ordered BaMg0.75Cd0.25 (space group P4/mmm) by PET-OMAD-S (machine-learned potential) → single-crystal elastic constant C44 17.12 GPa, ν_VRH 0.248, polycrystalline longitudinal sound velocity 2.873 km/s, shear sound speed (polycrystalline) 1.663 km/s, elastic Debye temperature θD 163.1 K
Yb4SiSe3 (space group I4/mmm) by PET-OMat-S (machine-learned potential) → single-crystal elastic constant C44 25.69 GPa, ν_VRH 0.267, polycrystalline longitudinal sound velocity 3.976 km/s, shear sound speed (polycrystalline) 2.242 km/s, elastic Debye temperature θD 261.7 K
B2 RuV by DFT (LDA) → single-crystal elastic constant C44 110.2 GPa, ν_VRH 0.368, polycrystalline longitudinal sound velocity 6.401 km/s, shear sound speed (polycrystalline) 2.927 km/s, elastic Debye temperature θD 418.2 K
NpN (space group Fm-3m) by DFT-PBEsol → single-crystal elastic constant C44 61.69 GPa, largest local spin magnetic moment μ_spin 2.374 μB, ν_VRH 0.309, polycrystalline longitudinal sound velocity 4.589 km/s, shear sound speed (polycrystalline) 2.410 km/s, elastic Debye temperature θD 334.7 K [measured: ordered moment = 1.4 μB (for Np)]